{"formula": "orthorhombic PdV2Ta6", "sg": "Immm, No. 71", "case": "+0.5% uniaxial strain along [010]", "xc": "r2SCAN+SOC", "mean density of states in a window of roughly ±0.2 eV centred on E_F [states/eV per atom]": 0.860}
{"formula": "cubic PtN2", "sg": "Pa-3, No. 205", "case": "-1.5% biaxial strain in the (111) plane", "xc": "r2SCAN", "reciprocal of the direction-averaged inverse hole effective mass [m_e]": 0.274, "E_strain [meV atom⁻¹]": 7.377, "average of the two in-plane principal stresses (tension taken as positive) [GPa]": -8.590}
{"formula": "tetragonal SnRb2Br2I2", "sg": "I4/mmm, No. 139", "xc": "PET-OMAD-S (machine-learned potential)", "elastic stiffness c44 [GPa]": 1.85, "ν_H": 0.335, "longitudinal sound velocity v_l (polycrystalline) [km s⁻¹]": 2.267, "v_t (polycrystal) [km s⁻¹]": 1.130, "elastic Debye temperature θ_D [K]": 108.0}
{"formula": "Mn2CoPt", "sg": "P4/mmm", "xc": "r2SCAN", "magnetic moment per atom [μ_B/atom]": 2.30}